Crystal	Symmetry	Case	Theory	Remark	Result
Bi2AlRuO6	R3	1 + 1 superlattice	DFT (PBEsol)	doubtful	density of states within about 0.4 eV of the Fermi level 0.381 states/eV per atom; spin polarisation near the Fermi level -62.22 %
Pb2GeSi	P-4m2	-	DFT (PBE)	doubtful: it includes the strain energy of another functional's geometry	formation energy 0.4 eV per atom
orthorhombic Ti2MoWCN	Pmm2	superlattice, 2/2 stacking	PET-OMAD-S (machine-learned potential)	-	bulk modulus 209 GPa
tetragonal Zn2GeS4	I-42m	-	DFT-LDA	-	formation energy -0.7 eV per atom